Simulation summary

Hg4Fe2In3Cr3O16 [R-3m], temperature: 300, mass of: Hg, mass: 65.0 by Boltzmann equation in r2SCAN+U, with Hg's mass set to 65 (remark: without scattering by spins) → Tr(κph)/3 at T = 300 K from the phonon Boltzmann equation at the r2SCAN+U level, with one atomic species assigned a different mass 4.24 W m-1 K-1, isotopically pure κ_lat at 300 K (orientational average, phonon BTE, r²SCAN+U, mass substitution on one element) 4.25 W m-1 K-1
AgO [C2/c, No. 15] by GGA-PBEsol → shear modulus μ 21 GPa, Young modulus 57 GPa
PtHo2 (011) surface [Pnma, No. 62] by r²SCAN → E_vac − EF 2.9 eV
Tl2Te [R-3m] by HSE06+D3 → crystal density 8.52 g/cm^3, E_hull (compound itself excluded from the hull) 51 meV atom⁻¹
Gd2MnN2 [I4/mmm] by r²SCAN → volume per atom 16 Å³ per atom
Pt6Co7 [R-3m, No. 166] by GGA-PBEsol → mean current spin polarization ⟨P⟩ (e-ph scattering only) 93 %, maximum spin polarization of the phonon-limited current over all directions 94 %, unsigned mean current spin polarisation with phonon scattering alone 93 %, phonon-limited resistivity along the most conductive direction at 300 K 8.70 micro-ohm cm
Ti4O5N2 [P-1, No. 2] by r²SCAN → volume per atom 11 Å³ per atom
Ru4TaHfSc2 [P4/mmm, No. 123] by GGA-PBEsol → crystal density 11.17 g/cm^3, E_hull (compound itself excluded from the hull) -4 meV atom⁻¹, DOS at EF 0.27 per eV per atom